Calculated properties

We ran r2SCAN+rVV10 on a Zn atom (in C2H5Zn; bonded to C, and to 2 Ti of the surface) of the adsorbed product of the step ZnEt2 → ZnEt* + Et* on bare TiN(100) surface (adsorbed at an areal density of 0.86/nm²) (remark: the product may have lower forms) and found that its bonded Zn–C distance is 2.02 angstrom, its length of the shortest bond from zinc to surface titanium is 2.56 angstrom, its max. Zn-Ti bond length (adsorbate-substrate) is 2.89 angstrom and its perpendicular height above the outermost heavy atom of the adsorbate-free substrate is 2.2 angstrom.